Computed values

gas-phase dissociation ScCl3(NHMe2) → ScCl3 + HNMe2 | B2GP-PLYP-D3(BJ)//ωB97X-D3(BJ) (remark: not checked against measurements) | bond dissociation energy at 0 K 1.91 eV
cluster of 2 Pd atoms on the bare TiN(100) surface, lowest-energy isomer identified, without surface reaction | RPBE (remark: the same calculation in r2SCAN+rVV10 missed its lab check; this method wrongly makes the bulk metal magnetic) | energy per atom relative to the bulk metal 1.00 eV
NO adsorbed on the bare (111) facet of Rh, non-dissociative adsorption, θ = 1.01 nm⁻² | rev-vdW-DF2 (remark: the same calculation in r2SCAN+rVV10 missed its lab check) | adsorption energy (negative if bound) -2.66 eV
molybdenum silicide MoSi2 (space group #139), O atoms dispersed at random in the lattice interstices, concentration of 12.2 per 100 host sites | DFT-PBEsol (remark: a cell changed shape, which a film might not allow; not fully relaxed) | shortest distance from O to the nearest O 2.24 Å | shortest distance from O to the nearest Mo 2.01 Å | shortest distance from O to the nearest Si 1.65 Å | shortest distance from Mo to the nearest Mo 2.84 Å | shortest distance from Mo to the nearest Si 2.39 Å | shortest distance from Si to the nearest Si 2.32 Å
2H-AlN, (Be_Al–V_Al) defect complex, spin state with total moment 1 μB for defect charge +1 and 0 μB for defect charge 0, metastable form of the defect at charge +1 | HISS (remark: the same atoms are lower as another defect; may be a broken-symmetry spin state; the spin is unsure) | mass-weighted displacement ΔQ between the charge states (+1/0) 2.06 amu^½ Å | largest displacement of an atom between the charge states (+1/0) 0.46 Å
amorphous InGaZnO4 of low density (4.75 g/cm³), O atom (bonded to 1 Ga and 2 Zn; 3.91 Å from the defect) at interstitial H (charge -1; as a hydroxyl; nearest metals Zn at 2.6 Å, Zn at 2.6 Å, In at 2.7 Å, Ga at 2.8 Å and Ga at 3.1 Å) | DFT-r2SCAN (remark: not checked against measurements; a learned potential made the glass; metals trap two of the electrons, and in HSE06 such forms are almost never as stable as charge +1; without the cell's charged background, about 0.2 eV higher per unit of positive charge; with the core hole its sign may differ) | initial-state O 1s binding-energy shift (relative to its element's mean in the defect-free film) -0.34 eV | initial-state O 1s binding-energy shift (relative to the same atom without the defect) -0.02 eV
elementary step SiH3OC(CH3)(CHC(CH3)(O))* → acac* + SiH3* over the Co/Si-terminated CoSi(100) slab, acac: acetylacetonate | harmonic transition-state theory on optB88-vdW//rev-vdW-DF2 (remark: the same calculation in rev-vdW-DF2 missed its lab check on barriers; it probably has a faster way to split) | log10 of the backward rate constant in s⁻¹ (300 °C, per site at unit coverages) 4.6 | log10 of the reaction probability per collision from the gas (300 °C) 0.0
perovskite phase of CaTiO3, (111) film clamped to the lattice of SrRuO3, space group Pc, pseudocubic axes a ≤ b ≤ c, single domain at 0 K and fixed strain | DFT-PBEsol (remark: the same calculation in r2SCAN+rVV10 missed its lab check; the cell is polar, so this may be a frozen ferroelectric's response; r2SCAN+rVV10 overestimates undoped CaTiO3's permittivity) | mean static permittivity 168 | static permittivity normal to the film 169 | static permittivity along a 217 | static permittivity along b 217 | static permittivity along c 70.6
cubic BAs (space group #216), Si_As, q = -1, without phonon-carrier scattering | HSE06 (partly with r²SCAN force constants) + T-matrix and Boltzmann transport (remark: the same calculation in r2SCAN missed its lab check on dopants that give free carriers) | lattice thermal conductivity at 300 K (1e17 defects/cm³) 1610 W/(m K) | lattice thermal conductivity at 300 K (1e18 defects/cm³) 1450 W/(m K) | lattice thermal conductivity at 300 K (1e19 defects/cm³) 835 W/(m K) | lattice thermal conductivity at 300 K (1e20 defects/cm³) 273 W/(m K) | lattice thermal conductivity at 300 K (1e21 defects/cm³) 99.6 W/(m K)
CHNH_ad → CNH_ad + H_ad on the (010) facet of ScSi terminated by both Sc and Si (axis lengths c < a < b) | rev-vdW-DF2 (remark: this method missed its lab check) | activation barrier from the adsorbed reactant 0.87 eV
lanthanum magnesium silicide LaMgSi2 (space group #141), cell and coordinates from the r²SCAN meta-GGA | LAK + Boltzmann transport with a constant mean free path (remark: not checked against measurements) | transverse orbital magnetoresistance Δρ/ρ (averaged over three axes, with field times mean free path at 100 T nm) 3.5 % | transverse orbital magnetoresistance Δρ/ρ (averaged over three axes, with field times mean free path at 1000 T nm) 69 % | longitudinal orbital magnetoresistance Δρ/ρ (averaged over three axes, with field times mean free path at 100 T nm) 1.2 % | longitudinal orbital magnetoresistance Δρ/ρ (averaged over three axes, with field times mean free path at 1000 T nm) 15 %
4H-SiC, F_C, 4H polytype, charge +2, spin 1/2, on the quasi-cubic site of C, about Cs symmetry, nucleus: Si with 4 C at 1.87 to 1.91 Å, 2.88 Å from the atom with the most spin, mean of 2 alike | DD-PBE0 on HSE06 geometries (remark: this charge is never the stable one; rough, as it's sensitive to the k-mesh; the isotropic part lacks core polarization) | isotropic ²⁹Si hyperfine coupling a -29.4 MHz | axial ²⁹Si hyperfine coupling b (A∥ = a + 2b) -1.23 MHz
Mo(110), with half a layer of O in threefold hollows (2×1), F atom (bonded to Si; F-Si 1.61 Å) of intact adsorbed SiF4, coverage 0.89 per nm² | r²SCAN ΔSCF on r²SCAN+rVV10 geometries (remark: its lab check passed, but had no case like this; partly dissociated, with a bond stretched by over 18%; at best metastable, as a reacted form is lower) | core-level F 1s binding energy (from the Fermi level, calibrated to one measured line) 685.47 eV
diamond cubic Si, (B_Si–In_Si) defect complex, μ_tot(q = -1) = 1 μB, μ_tot(q = -2) = 0 μB | DD-r²SCAN (remark: the pair isn't bound at some charges) | transition level above valence band (-1/-2) 0.64 eV | transition level below conduction band (-1/-2) 0.51 eV
germanium (100) surface in the 2×1 reconstruction with one hydrogen atom at each end of every dimer, etch step (*Ge)2(*GeH)GeH + H2(g) → (*Ge)2GeH2 + *GeH2 (H2 breaking the Ge-Ge dimer bond), A_cell = 1.28 nm² | RPBE//r²SCAN+rVV10 (remark: r2SCAN+rVV10 missed its lab check on barriers) | activation barrier (from the adsorbed state) 2.02 eV | transition-state energy (relative to the separated reactants) 2.02 eV | reverse barrier 1.75 eV
alpha-quartz SiO2 (space group P3221), Y on Si's site, charge 0, spin 1/2, about C1 symmetry, nucleus: O with 1 Si at 1.58 Å and 1 Y at 2.07 Å, 2.83 Å from the atom with the most spin | DD-PBE0 on HSE06 geometries | isotropic ¹⁷O hyperfine coupling a -7.72 MHz | axial ¹⁷O hyperfine coupling b (A∥ = a + 2b) -2.83 MHz | quadrupole coupling eQVzz/h of ¹⁷O -2.62 MHz | net spin on the atom (in its Voronoi cell) 0.014 electrons